amorphous indium gallium zinc oxide with an atomic ratio of In:Ga:Zn = 10:1:1, In atom (bonded to 5 O and 1 H; to 5 O without the defect; 2.13 Å from the defect) at an O vacancy holding two H (charge +2; as one H on metal and a hydroxyl; the missing O was bonded to 4 In; nearest metals In at 2.1 Å, In at 2.2 Å, In at 2.3 Å, In at 2.3 Å and In at 3.4 Å) by DFT-r2SCAN (remark: such values missed their lab check, which had only other elements; a learned potential made the glass) -> quadrupole coupling constant C_Q of ¹¹⁵In 255 MHz, η (EFG) 0.71
splitting of CHCNCH* into co-products CHNC* and CH* on the (111) face of iridium by r²SCAN+rVV10//rev-vdW-DF2 (remark: the same calculation in rev-vdW-DF2 missed its lab check) -> ETS − EIS, with the adsorbed reactant as initial state 1.22 eV
HfN (Fm-3m), vacancy-mediated migration of Co, on the Hf sublattice, in a pair with one Hf vacancy by RPBE on r²SCAN geometries (remark: the same calculation in r2SCAN missed its lab check) -> Ea for diffusion at constant cv 2.83 eV
a single Ru adatom on Mo(110) with Co in a quarter of its top layer by r²SCAN+rVV10 (remark: this method missed its lab check on metal adatoms; the added element's arrangement is assumed) -> atomic adsorption energy with respect to the isolated atom (negative means binding) -6.119 eV
formation of cyclo[C(CH2CH3)CH2CH2CH2CH2CH]* and H* from cyclo[C(CH2CH3)CH2CH2CH2CH2CH2]* on the Ru(0001) facet by RPBE//rev-vdW-DF2 (remark: not checked against measurements) -> reaction energy for separately adsorbed reactants and products -0.52 eV
(0001) surface of β-Si3N4 bearing 6.0 chlorine atoms and 6.0 NH groups per square nanometer, reaction Cl* + BuSH → SBu* + HCl (BuSH = butanethiol), supercell area 1.50 nm², p_gas = 10 Pa by transition-state theory on rev-vdW-DF2//r²SCAN+rVV10 (remark: this method missed its lab check on sticking probabilities) -> Arrhenius activation energy of the reaction from the adsorbed state at 250 °C 1.77 eV, log10 of the surface reaction rate constant relative to the adsorbed state, k in s⁻¹, T = 250 °C -6.2, lg(k_rev/s⁻¹), T = 250 °C -3.3, log10 of the reaction probability at 250 °C -20.4
InP (F-43m) with Be on 3.12% of the In sites (6.1×10²⁰ cm⁻³), periodic array of neutral dopants, at the undoped r2SCAN+rVV10 lattice, no spin-orbit coupling by TASK on r²SCAN geometries (remark: the same calculation in HSE06 missed its lab check) -> band-filling shift of the absorption edge for as many holes in the rigid bands of the dopant-free host 0.329 eV, rigid-band m*_opt of the dopant-free host at matched hole concentration 0.497 mₑ, rigid-band unscreened plasma energy of the pristine host at equal hole density 1.30 eV
atomic P adsorbed on Ni-terminated δ-Ni2Si(100) (axes b < a < c) by rev-vdW-DF2 (remark: this method missed its lab check; the surface itself rearranges) -> formation energy w.r.t. PH3(g) + H2(g) -1.37 eV
H-passivated InP(001) with a 2×2 reconstruction, reaction In(CH3)3(g) + H* → In(CH3)2* + CH4(g) (exchange with a surface group; the molecule's C atom bonds to the surface group's H atom, and the rest of the molecule stays on the surface) at a surface P atom, dimers with one H each, 1.39 nm² simulation cell by RPBE//r²SCAN+rVV10 (remark: not checked against measurements) -> activation energy from the adsorbed state 0.96 eV, ETS relative to separated reactants 0.97 eV, activation energy of the reverse reaction starting from the adsorbed products 1.54 eV
the reaction TiBr4* + H* → TiBr3* + HBr* on Al-terminated Al3Ti(110) by RPBE//rev-vdW-DF2 (remark: the program warned about an electronic state; only an estimate, as no saddle converged) -> activation energy relative to the separately adsorbed reactants 1.40 eV
hydroxylated α-Al2O3(0001), with 15.3 bridging OH per nm², C atom (in C2H5Al; bonded to 2 H, C and Al) of the adsorbed product of the step O-H* + O-AlEt2* → (O)2AlEt* + C2H6 (earlier: AlEt3 monomer binds at O-H and loses Et as C2H6), coverage 0.73 per nm² by HSE06 ΔSCF on r²SCAN+rVV10 geometries (remark: not checked against measurements; the product may have lower forms) -> C 1s binding energy shift relative to C bonded to 2 H, C and Al in gas-phase triethylaluminum -1.23 eV
SiMe4 adsorbed on bare rutile TiO2(110), coverage 0.87 per nm², intact by ωB97M-V//r²SCAN+rVV10 (remark: not checked against measurements; depends on the slab's thickness) -> electronic adsorption energy ΔE_ads, exothermic negative -0.87 eV
a shorted capacitor of tetragonal (P4mm) BaTiO3 (001) between Ir(001) electrodes, 17 cation planes thick, ending in TiO2, fcc Ir strained to fit the film, abrupt single-domain model by r²SCAN+rVV10 (remark: not checked against measurements; carriers spilled into the film in r2SCAN+rVV10, so barriers and fields reflect a pinned band edge, not the interface) -> normalized out-of-plane polarization P/P_bulk in the middle of the film 67 %
HgPt (P4/mmm), r2SCAN lattice parameters and atomic positions by r²SCAN + Boltzmann transport with a constant relaxation time (remark: this method missed its lab check on Hall coefficients for a constant mean free path; the mean Hall coefficient's sign depends on the scattering that is assumed) -> initial slope dρ_H/dB of the ordinary Hall resistivity for B ∥ a at 295 K (negative if electron-like) -0.403 ×10⁻¹⁰ m³/C, ordinary Hall coefficient R0 in the low-field limit (T = 295 K, H ∥ c, negative for electrons) 1.18 ×10⁻¹⁰ m³/C, low-field ordinary Hall constant at 295 K, averaged over field directions (positive if hole-like) 0.126 ×10⁻¹⁰ m³/C
gas-phase electron-impact dissociative ionization Al(SiH3)Cl + e⁻ → SiH3⁺ + AlCl + 2e⁻ by PBE0-D3(BJ)//ωB97X-D3(BJ) (remark: not checked against measurements) -> thermodynamic energy threshold E_thr at 0 K 9.39 eV
wurtzite GaN doped with 16.7% La on the cation sites, (0001) thin film under -3% biaxial strain, one quasirandom Ga40La8N48 supercell by r²SCAN+rVV10 (remark: not checked against measurements) -> ε⊥(0) relative to c at fixed strain 12.22, static dielectric tensor component ε33 at fixed strain 14.08